Computed values

Task: estimate the r²SCAN result for the (10-10) surface of La3FeGa3Ge2 (P-62m) (12.3 Å film).
Answer: work function 2.85 eV

Q: What does r²SCAN give for a (100) slab of tetragonal yttrium manganese iron germanide (YMnFeGe₂) (I4̄m2) (7.8 Å film)?
A: The work function is 4.11 eV.